| crystal | case | functional | remark | Gibbs free energy of the fourth intermediate (adduct) relative to the separated reactants at 25 °C [kJ/mol] | Gibbs free energy at 25 °C of the fifth transition structure (breaking Ge–O bond) referenced to the infinitely separated reactants [kJ/mol] | G_rel of the product complex (25 °C, reference: infinitely separated reactants) [kJ/mol] |
|---|---|---|---|---|---|---|
| aqueous Ge-O scission with HF as the etching species (Ge(OH)2F-OSiH3 cluster for SiGe oxide) | associative pathway, 3 additional explicit waters, etchant concentration 1 mol/L | PBE0-D3(BJ)/SMD//B3LYP-D4 | this method missed its lab check | 35.2 | 38.5 | 12.0 |